compound  symmetry  system  method  remark  result
Sc4PtNi3  R-3m  (11-20) surface, 4.5 Å film  r2SCAN+rVV10  -  work function 3.4 eV
MnSi2  -  (001) film, about 15 Å thick, with Au for the outermost Si  DFT-r2SCAN  -  electronic DOS in a window of about ±0.2 eV centered on the Fermi energy 0.373 states/eV per atom; spin polarisation in the vicinity of the Fermi level -10.45 %; max. atomic spin moment m_s 2.880 μ_B
cubic CaTiF6  Fm-3m, no. 225  O_{F} center, 1/24 substitution  AM05  doubtful: it includes the strain energy of another functional's geometry  ΔE_sub 4.1 eV
Cu4Zn2Ge2S4Te3Se  P1  -  DFT-HSE06  -  cell volume per atom 22 Å^3/atom
hexagonal HfPo(10-10)  P63/mmc, no. 194  12.8 Å thick  TASK  -  VBM depth below vacuum 3.2 eV
rhombohedral PdAu8Zn6  R-3, no. 148  -  SevenNet-0 (machine-learned potential)  -  B_0 91 GPa
rhombohedral Mg3Ni2In2  R-3m, no. 166  -  DFT-HSE06  doubtful: it includes the strain energy of another functional's geometry  E_f -0.2 eV atom⁻¹
K2PtSb2  Cmcm  -  SCAN+rVV10  doubtful  harmonic average of the effective mass of holes over crystal directions 1.623 mₑ
monoclinic CeRuSn  C2/m, no. 12  -  DFT (LDA)  doubtful: it includes the strain energy of another functional's geometry  E_f -0.6 eV atom⁻¹
rhombohedral Ti2Mo3(11-20)  R-3m, no. 166  11.0 Å thick  DFT-PBEsol  -  γ_surf 2.6 J m-2
ZrTa2WC4  I-4m2  (100) surface, 4.5 Å film  DFT-r2SCAN  -  mean NN distance 2.114 Å; distance between the top and bottom atomic planes of the slab 2.537 Å; shortest interatomic contact 2.036 Å
tetragonal Mg4ScZn5(101)  P4/mmm, no. 123  12.8 Å thick  GAM  doubtful  electronic DOS in a window of about ±0.2 eV centered on the Fermi energy 0.517 states/eV per atom
UIrAl  P-62m  -  MACE-MPA-0 (machine-learned potential)  -  cell volume per atom 19 Å^3/atom
Ti2NbSn  P4/mmm  Hf substituting for Ti, 1 in 16  OFR2  -  electronic DOS in a window of about ±0.4 eV centered on the Fermi energy 0.892 states/eV per atom
Zr4PtSi  P4/mcc  (101) surface, 8.3 Å film  WC  -  electronic DOS in a window of about ±0.2 eV centered on the Fermi energy 1.047 states/eV per atom
Ruddlesden-Popper Ba2ZrO4  I4/mmm, no. 139  P_{O} center (next to 2 Zr), 1/20 substitution  DFT-HSE06  doubtful: the cells may be in different spin or electronic states, so their differences needn't come from the stated change  calculated largest energy gap near the Fermi level 1.852 eV; calculated ε(lowest unoccupied) − ε(highest occupied) 1.329 eV